r2SCAN shifted to the HSE06 gap predicts that RhPb₂F₈ (space group P-1, #2) has a theoretical blueshift of the absorption onset from the bandgap of 0.13 eV, a threshold energy for direct absorption of 10 per micrometer of 4.36 eV, an α_direct at λ = 589 nm of 2.4 per μm and a maximum theoretical PV efficiency for a 0.5-micrometer-thick absorber (direct absorption only) of 15.8 %.